ZrNb2O7 (space group C2/c, monoclinic) by derived from the study of a defect (r2SCAN, against HSE06's band edges), and from the study of self-trapping (r2SCAN, with the carrier's self-interaction removed) → cost of replacing a hole by a proton -2.03 eV
BaTm2O4 (space group Pnma) by derived from the study of a defect (r2SCAN, against HSE06's band edges), and from the study of self-trapping (r2SCAN, with the carrier's self-interaction removed) → cost of replacing a hole by a proton -1.26 eV
RbGa3O5 (space group Pna2_1, orthorhombic) by derived from the study of a defect (r2SCAN, against HSE06's band edges), and from the study of self-trapping (r2SCAN, with the carrier's self-interaction removed) → cost of replacing a hole by a proton -1.63 eV
Ga2Ge2O7 (space group P-1, triclinic), H interstitial by derived from the study of a defect (r2SCAN, against HSE06's band edges), and from the study of self-trapping (r2SCAN, with the carrier's self-interaction removed) → cost of replacing a hole by a proton -1.28 eV
SrTi3O7 (space group Cm, monoclinic) by derived from the study of a defect (r2SCAN, against HSE06's band edges), and from the study of self-trapping (r2SCAN, with the carrier's self-interaction removed) → cost of replacing a hole by a proton -1.86 eV
Li2Ga2TiGeO8 (space group P2_12_12_1, orthorhombic) by derived from the study of a defect (r2SCAN, against HSE06's band edges), and from the study of self-trapping (r2SCAN, with the carrier's self-interaction removed) → cost of replacing a hole by a proton -1.37 eV
BaSi3O7 (space group Ama2, orthorhombic) by derived from the study of a defect (r2SCAN, against HSE06's band edges), and from the study of self-trapping (r2SCAN, with the carrier's self-interaction removed) → cost of replacing a hole by a proton -1.25 eV
calcium indium oxide (space group Fd-3m, cubic) by derived from the study of a defect (r2SCAN, against HSE06's band edges), and from the study of self-trapping (r2SCAN, with the carrier's self-interaction removed) → cost of replacing a hole by a proton -1.17 eV
α-Cs2MoO4 (space group Pnma) by derived from the study of a defect (r2SCAN, against HSE06's band edges), and from the study of self-trapping (r2SCAN, with the carrier's self-interaction removed) → cost of replacing a hole by a proton -1.58 eV
LiGa2ZrTa3O13 (space group P2_1, monoclinic) by derived from the study of a defect (r2SCAN, against HSE06's band edges), and from the study of self-trapping (r2SCAN, with the carrier's self-interaction removed) → cost of replacing a hole by a proton -1.86 eV
LiGa2Al3O8 (space group P4_332, cubic) by derived from the study of a defect (r2SCAN, against HSE06's band edges), and from the study of self-trapping (r2SCAN, with the carrier's self-interaction removed) → cost of replacing a hole by a proton -1.03 eV
ZrTa2O7 (space group Cm, monoclinic) by derived from the study of a defect (r2SCAN, against HSE06's band edges), and from the study of self-trapping (r2SCAN, with the carrier's self-interaction removed) → cost of replacing a hole by a proton -1.19 eV